Computed values

r2SCAN ΔSCF on r2SCAN+rVV10 geometries predicts that an Al atom (bonded to 2 C and Cl, and to Co of the surface) of intact adsorbed AlMe2Cl on bare CoSi2(111) slab whose topmost trilayer is Si–Co–Si (adsorbed at a surface density of 0.91 × 10¹⁴ per cm²) (remark: not checked against measurements; at best metastable, as a reacted form is lower) has a ΔBE(Al 2p3/2) vs. Al bonded to 2 C and Cl in AlMe2Cl(g) (adsorbate-free surface work function added) of -2.69 eV, an initial-state part of the Al 2p3/2 shift (relative to Al bonded to 2 C and Cl in gaseous AlMe2Cl, after adding the adsorbate-free surface's work function) of 0.05 eV and a final-state (screening) part of the Al 2p3/2 shift (relative to Al bonded to 2 C and Cl in gaseous AlMe2Cl, after adding the adsorbate-free surface's work function) of -2.74 eV.
HSE06 ΔSCF on r2SCAN+rVV10 geometries predicts that an Al atom (bonded to 3 F, and to O of the surface) of intact adsorbed AlF3 on surface-hydroxylated (0001) α-Al2O3 (areal density of bridging OH = 15.3 nm⁻²) (adsorbed at a surface density of 0.73 × 10¹⁴ per cm²) (remark: its lab check passed, but had no case like this) has an EB(Al 2p3/2) − EB(substrate Al 2p3/2) of 2.08 eV.
r2SCAN ΔSCF on r2SCAN+rVV10 geometries predicts that an Al atom (in AlCl2; bonded to 2 Cl, and to 2 N of the surface) of the adsorbed product of the step N-H* + AlCl3 → N-AlCl2* + HCl on (10-10)-oriented AlN whose outermost Al atoms each carry one NH2 and whose outermost N atoms each carry one H (adsorbed at a surface density of 1.08 × 10¹⁴ per cm²) (remark: not checked against measurements; the product may have lower forms) has a XPS chemical shift of Al 2p3/2 vs. Al bonded to 3 Cl in AlCl3(g) of -3.77 eV, an initial-state contribution to the Al 2p3/2 core-level shift relative to Al bonded to 3 Cl in gas-phase AlCl3 of -2.35 eV and a final-state effect on the Al 2p3/2 core-electron binding energy shift from Al bonded to 3 Cl in gaseous AlCl3 of -1.42 eV.
PBEsol ΔSCF on r2SCAN+rVV10 geometries predicts that a surface Al atom (bonded to 6 Ni and 4 Al, and to Cl of the adsorbate; level with the adsorbate-free surface's top heavy atom) beside reacted SiHCl3 (split into Cl2HSi (on Ni) and Cl (on Al and Ni)) on bare NiAl(110) (coverage 1.08 per nm²) (remark: its lab check passed, but had no case like this; other products may be lower) has an EB(Al 2p3/2) − EB(substrate Al 2p3/2) of 0.49 eV.
RPBE ΔSCF on r2SCAN+rVV10 geometries predicts that a surface Al atom (bonded to 6 Ru and 3 Al, and to Cl of the adsorbate; level with the adsorbate-free surface's top heavy atom; one of 2 alike) beside reacted WCl5 (split into Cl3W (on Al and Ru) and 2 × Cl (on Al and Ru)) on clean RuAl(110) (adsorbed at a surface density of 1.00 × 10¹⁴ per cm²) (remark: its lab check passed, but had no case like this; other products may be lower) has an EB(Al 2p3/2) − EB(substrate Al 2p3/2) of 0.61 eV.
HSE06 ΔSCF on r2SCAN+rVV10 geometries predicts that an Al atom (in C9H23Al2O2; bonded to 2 O and C, and to O of the surface) of the adsorbed product of the step O-SiMe3* + [AlMe2(OiPr)]2 → O-Al2Me3(OiPr)2* + SiMe4 (earlier: SiMe3(NMe2) binds at O-H and loses NMe2 as HNMe2) on α-cristobalite SiO2(101) surface with 4.9 single silanol groups per nm² (adsorbed at a surface density of 0.61 × 10¹⁴ per cm²) (remark: not checked against measurements; the product may have lower forms) has a core-level Al 2p3/2 binding-energy shift (relative to Al bonded to 2 O and 2 C in gaseous [AlMe2(OiPr)]2) of 0.69 eV.
PBEsol ΔSCF on r2SCAN+rVV10 geometries predicts that an Al atom (bonded to 3 Cl, and to O of the surface) of intact adsorbed AlCl3 on non-crystalline InGaZnO4 carrying 6.9 OH per nm² of surface (adsorbed at a surface density of 0.86 × 10¹⁴ per cm²) (remark: not checked against measurements; one small patch, and a learned potential made the glass; the surface is metastable, as it has a lower form; a bond of the surface opens) has a XPS chemical shift of Al 2p3/2 vs. Al bonded to 3 Cl in AlCl3(g) of -3.17 eV.
PBEsol ΔSCF on r2SCAN+rVV10 geometries predicts that an Al atom (in C2H6Al; bonded to 2 C, and to 3 Mo of the surface) of the adsorbed product of the step AlMe3 → AlMe2* + Me* on clean Mo(110) surface (adsorbed at a surface density of 0.89 × 10¹⁴ per cm²) (remark: not checked against measurements; the product may have lower forms) has a core-level Al 2p3/2 binding-energy shift (relative to Al bonded to 3 C in gaseous AlMe3, after adding the adsorbate-free surface's work function) of -2.31 eV.
PBEsol ΔSCF on r2SCAN+rVV10 geometries gives an Al atom (bonded to 3 Br, and to 3 Cu of the surface) of intact adsorbed AlBr3 on clean Cu(111) surface (adsorbed at a surface density of 1.14 × 10¹⁴ per cm²) (remark: not checked against measurements) an Al 2p3/2 binding energy shift relative to Al bonded to 3 Br in gas-phase AlBr3, with the work function of the adsorbate-free surface added of -3.28 eV.